Formula, Case, Theory, Remark, "Ru 3d5/2 binding energy (referenced to the Fermi level, calibrated to one measured line) [eV]", Ru 3d5/2 CLS relative to the substrate component [eV]
"Ru(0001), with a quarter layer of O in hcp hollows (2×2)", "surface Ru atom (bonded to 9 Ru, and to O and C of the adsorbate; 1.2 Å below the adsorbate-free surface's top heavy atom; one of 2 alike) beside intact adsorbed CoCp(CO)2, coverage 0.99 per nm²", RPBE ΔSCF on r2SCAN+rVV10 geometries, "its lab check passed, but had no case like this", 279.81, -0.19